Q: What does PBE0-D3(BJ) on r2SCAN+rVV10 geometries give for the reaction As-As + H2 → As-H + H-As of one molecule with one As-As bond in non-crystalline As2Se3 (at one 2.51 Å bond picked for a low transition state and as typical, with the attacked As bonded to 1 Se and 2 As, and the leaving As to 2 Se and 1 As at angles of 89° and 107° to the bond) (remark: not checked against measurements; a learned potential made the glass)?
A: The energy of the pre-reaction complex relative to the gas-phase molecule and the bare glass is 0.02 eV.

Task: estimate the r2SCAN on r2SCAN+rVV10 geometries result for the reaction Si-Si + H2S → Si-SH + H-Si of one molecule with one Si-Si bond in amorphous SiC:H with a hydrogen content of 42 at.% (simulation cell Si40C44H60) (local environment of one typical 2.31 Å bond: 1 H, 2 C and 1 Si around the attacked Si, 2 C and 2 Si around the departing Si, with angles of 103°, 113° and 114° to the bond at the latter) (remark: not checked against measurements; the glass is a bond-switching model).
Answer: energy of the pre-reaction complex relative to the gas-phase molecule and the bare glass 0.63 eV